Computed values

K2AsH [Cmcm] by r2SCAN+rVV10 (remark: without LO-TO splitting) → highest phonon wavenumber at q = 0 (without LO–TO splitting) 2003 cm⁻¹
RuCa4O6 [R-3c] by PBEsol+U (remark: without LO-TO splitting) → highest phonon wavenumber at q = 0 (without LO–TO splitting) 639 cm⁻¹